Simulation summary

| Crystal | Symmetry | Theory | Result |
|---|---|---|---|
| RbCr5Se8 | C2/m | r²SCAN | magnetic moment 1.1 μB per atom |
| NbRhP2 | Pnma | r²SCAN | DOS at E_F 0.37 per eV per atom |
| CsLiHgCl₄ | No. 11 | r2SCAN+rVV10 | magnitude of e²qQ/h at the Li site 0.051 MHz; highest NQR transition frequency for Li 0.026 MHz |
| cadmium(II) iodide | No. 166 | r2SCAN+rVV10 | m_h* (ab plane) 1.1 mₑ; hole eff. mass (c direction) 3.1 mₑ |